First-principles data

The reaction 1/2 Cl2(g) → Cl(surface) on 4H polytype SiC(11-20), adsorbed Cl coverage 14.9 nm⁻² on the initially clean surface (periodic surface cell, 1.07 nm² in area) was studied in rev-vdW-DF2//r²SCAN+rVV10 (remark: r2SCAN+rVV10 missed its lab check on metals; a rebuilt layer, which a real surface needn't reach), where its avg. reaction energy, zero to current coverage equals -1.77 eV and its mean ΔE_rxn from 11.2 nm⁻² up to this coverage equals -1.46 eV.
Within harmonic transition-state theory on rev-vdW-DF2, the conversion of surface-bound Al(CH3)2 and MoO2I2 into surface-bound Al(CH3)2I and MoO2I on Mo(111) (remark: this method missed its lab check on barriers; a bond is so stretched that an adsorbate may be little more than its pieces; the barrier may be far too high, as the path may not begin at the reactant's lowest pose; the path's real top is probably higher; only an estimate, as no saddle converged) is found to have a lg(k_f/s⁻¹) at 200 °C, site-normalised, unit coverages of -4.2, a lg(k_f/s⁻¹) at 300 °C, site-normalised, unit coverages of -1.4 and a lg(k_f/s⁻¹) at 400 °C, site-normalised, unit coverages of 0.7.
the gas-phase dissociative ionization e⁻ + Ti(GeH3)(NMe2)3 → Ti(GeH3)(NMe2)2⁺ + NMe2 + 2 e⁻ was studied in ωB97M-V//ωB97X-D3(BJ) (remark: not checked against measurements; a ground state's spin is unsure), where its thermodynamic threshold (T = 0 K) equals 9.92 eV.
An As_C-C_i pair in cubic diamond (C) (charge 0, spin 1/2, about Cs symmetry, nucleus: C with 4 C at 1.50 to 1.56 Å, 2.17 Å from the atom with the most spin, mean of 2 alike) was studied in DD-PBE0 on HSE06 geometries (remark: its atoms moved far from the named sites), where its A_iso(¹³C) equals 42.7 MHz, its b(¹³C) (where A∥ = a + 2b) equals 3.90 MHz and its N↑ − N↓ in the atom's Voronoi cell equals 0.034 electrons.
A C atom (in C9H17N2Zr; bonded to 3 H and N; one of 4 alike) of the adsorbed product of the step Si-H* + ZrCp(NMe2)3 → Si-Zr(C5H5)(NMe2)2* + HNMe2 on (2×1)-reconstructed Si(100) surface with each dimer atom capped by one H (adsorbed at an areal density of 0.85/nm²) was studied in HSE06 ΔSCF on r²SCAN+rVV10 geometries (remark: its lab check passed, but had no case like this; the product may have lower forms), where its binding energy E_b of the carbon 1s level with respect to the vacuum level of the surface without adsorbates (calibrated to one measured line) equals 290.56 eV.
Within r²SCAN molecular dynamics, the recoil ejection of HfCl from the surface of rearranged form of bare monoclinic HfO2(001), then modified (O replaced by 2 Cl: 0.9 per nm²) (kick along the outward normal to the group HfCl as a whole, which has 4 Hf-O bonds to the surface and whose Hf lies 1.77 Å below the highest atom, 1.06 nm² cell at 0 K, one trajectory after a recoil of 20.65 eV, the departing fragment being the kicked atoms with any ligands that hung on them, less any that have broken away) (remark: may be off, as the trajectory didn't conserve energy well) is found to have a drag-back force on the escaping fragment at 117.64 fs of 2.70 eV/Å, a drag-back force on the escaping fragment at 144.55 fs of 4.18 eV/Å, a drag-back force on the escaping fragment at 177.55 fs of 1.82 eV/Å, a drag-back force on the escaping fragment at 222.55 fs of 1.12 eV/Å and a drag-back force on the escaping fragment at 273.54 fs of 2.71 eV/Å.
A Hf_Al-Zr_Al pair in AlN (lowest-energy structure taken separately for each charge) was studied in DD-r²SCAN (remark: not checked against measurements), where its defect relaxation volume in charge state +1 at E_F = E_VBM equals 17.9 Å3, its relaxation volume of the defect with charge +1, electron chemical potential at the CBM equals 24.9 Å3, its dE_f/dε_∥ ((001) biaxial strain, tension positive, charge state +1, E_F = E_VBM) equals -322 meV/%, its rate of change of the formation energy with uniaxial-stress tensile strain along [100], q = +1, Fermi energy at the valence band edge, lowest value over orientations equals -131 meV/% and its max. dE_f/dε over orientations (uniaxial stress ∥ [100], tensile ε > 0, q = +1, E_F = E_VBM) equals -89 meV/%.
Within rev-vdW-DF2, an ordered monolayer of the alcohol C8H18O (R-OH → RO* + ½ H2, R = octyl) on clean Au(111) (4.58 molecules/nm², 1 per cell) (remark: this kind of calculation missed its lab check; without the herringbone reconstruction) is found to have a height of the monolayer's topmost atom above that of the uncoated surface, excluding hydrogen atoms of 9.5 Å.
an unsupported 16-cation-layer (011) slab cleaved from ferroelectric o-Hf0.5Zr0.5O2 (Pca21) (adsorbate-free, polar along c, Hf and Zr ordered in alternate layers) was studied in r²SCAN+rVV10 (remark: this method missed its lab check; it may have no barrier to the lower form; only metastable), where its cation interlayer relaxation Δd_13,14 vs. bulk (counted from the P+ surface) equals -4.4 %, its cation interlayer relaxation Δd_14,15 vs. bulk (counted from the P+ surface) equals 10.2 % and its cation interlayer relaxation Δd_15,16 vs. bulk (counted from the P+ surface) equals -16.1 %.
Within r²SCAN ΔSCF on HSE06 geometries, an N atom (bonded to 1 Si at 1.89 Å, 1 Al at 1.96 Å and 2 Ga at 1.97 Å; bonded to the added Si; 1.3 Å into the Al0.25Ga0.75N from the interface at the metal face (0001) of Al0.25Ga0.75N) at a Ga dangling bond (backed by three N) with Si in place of the Ga (charge 0; 0.5 Å into the Al0.25Ga0.75N from the interface at the metal face (0001) of Al0.25Ga0.75N) in a stack of SiO2 on polar Al0.25Ga0.75N surfaces (remark: atoms' shifts narrowly missed their lab check; one small model of the interface) is found to have a N 1s XPS chemical shift relative to the average binding energy inside defect-free Al0.25Ga0.75N of -0.02 eV.
the reaction AlH(CH3)2Cl* + NiCl* → AlH(CH3)Cl* + Ni(CH3)Cl* on Al-terminated NiAl(100) was studied in r²SCAN+rVV10//rev-vdW-DF2 (remark: this method puts whole depositions too far uphill; a bond is so stretched that an adsorbate may be little more than its pieces), where its reaction energy with each species adsorbed separately equals -0.57 eV.
A C_O-K_i pair in alpha-quartz SiO2 [P3221] (spin-polarized, total moment 1 μB at charge state 0 and 0 μB at charge state -1) was studied in DD-r²SCAN (remark: such barriers missed their lab check, and real ones can be far lower), where its classical activation energy for electron capture at charge 0, from the CC diagram equals 2.17 eV and its Marcus barrier for electron capture in charge state 0 equals 2.15 eV.